First-principles data

Al2O3 [R-3c], cleavage through a sheet of interstitial H in the (01-12) plane, corundum-type structure, 4.1 H per nm² or 1 per primitive cell of the plane, neutral cell, cut between atomic planes 1.35 Å apart, with O outermost on both sides, with H in the crystal before cleaving
functional: r2SCAN
q_Bader(H): -0.10 e
minimum H-Al distance: 1.923 Å
local magnetic moment on H: 0.37 μB
out-of-plane expansion at the sheet: 0.06 Å

interstitial H in amorphous In-Nb-O with an In/Nb atomic ratio of 5/1, charge 0, H coordinated by 2 In (2.03 Å, 2.21 Å), nearest-neighbour O of H at 1.87 Å
functional: r2SCAN
remark: a learned potential made the glass
Bader atomic charge of H: -0.14 e